| compound | space group | method | result |
|---|---|---|---|
| Rb3La2UTe6 | C2/m, monoclinic | r2SCAN+rVV10 | site moments (U) 2.83 μB |
| Ti2MnFe | Fm-3m | r²SCAN | site moments (Ti) -0.98 μB; site moments (Mn) 2.65 μB; site moments (Fe) 2.18 μB |
| MnNpCl5 | C2/c, monoclinic | r2SCAN+U+rVV10 | site moments (Mn) 4.35 μB; site moments (Np) -3.67 μB |
| spinel CuCr2S4 | - | r²SCAN | site moments (Cu) -0.20 μB; site moments (Cr) 2.68 μB; site moments (S) -0.14 μB |